DFT results

DFT-LDA gives orthorhombic Ni₂AgCu₅ in Pmm2, No. 25 (uniaxial [100] strain of -2%) a density of states within about 0.2 eV of the Fermi level of 0.499 states/eV per atom.
DFT (PBEsol) predicts that RhPd in I41/amd has a density of states within about 0.2 eV of the Fermi level of 1.731 states/eV per atom and a mean Fermi velocity of 3.043 10⁵ m/s.